Computed values

An O atom (bonded to 1 In, 2 Ga and 1 Zn; to 2 Ga and 1 Zn without the defect; 3.97 Å from the defect) at interstitial H (charge -1; as a hydroxyl; nearest metals Ga at 2.3 Å, Zn at 2.5 Å, Zn at 2.6 Å, In at 3.0 Å and Zn at 3.1 Å) in amorphous InGaZnO4 (cooled at 3 K/ps) was studied in r²SCAN (remark: not checked against measurements; a learned potential made the glass; it may ionize in a larger cell; metals trap two of the electrons, and in HSE06 such forms are almost never as stable as charge +1; without the cell's charged background, about 0.2 eV higher per unit of positive charge; with the core hole its sign may differ), where its initial-state O 1s core-level shift (CLS) from the mean O binding energy in the defect-free film equals -0.05 eV and its initial-state oxygen 1s core-electron binding energy minus that of the same atom without the defect equals 0.25 eV.

The reaction O-H* + HfCpCl3 → O-HfCl3* + CpH (HfCpCl3 = trichloro(cyclopentadienyl)hafnium) on methylated a-SiO₂ representing SiOCH, with surface densities of 2.8 nm⁻² for Si-CH₃ and 1.4 nm⁻² for OH (1.45 nm² cell, gas at 10 Pa) was studied in transition-state theory on HSE06-D3(BJ)//r2SCAN+rVV10 (remark: r2SCAN+rVV10 missed its lab check on sticking probabilities; one patch of a glass that a learned potential made; the slab may have a lower form; with estimated vibrations), where its log10 of the net rate per site in s⁻¹ at 150 °C, ignoring competing reactions equals -5.9, its log10 of the net rate per site in s⁻¹ at 250 °C, ignoring competing reactions equals -5.2, its log10 of the net rate per site in s⁻¹ at 350 °C, ignoring competing reactions equals -4.6 and its log10 of the net rate per site in s⁻¹ at 450 °C, ignoring competing reactions equals -4.2.

Within ωB97M(2)//PBE0-D3(BJ), the gas-phase reaction Cu(OiPr) → CuH + Me2CO (remark: not checked against measurements) is found to have a reaction enthalpy change, ΔH_rxn (298 K) of 47.2 kJ/mol.

Within PBE0-D3(BJ), the gas-phase reaction InCl2(NMe2) → InCl2 + NMe2 (remark: not checked against measurements) is found to have a bond-breaking enthalpy at 298 K of 215.0 kJ/mol and a reaction entropy ΔS_r (298 K, 1 bar) of 183 J/(mol K).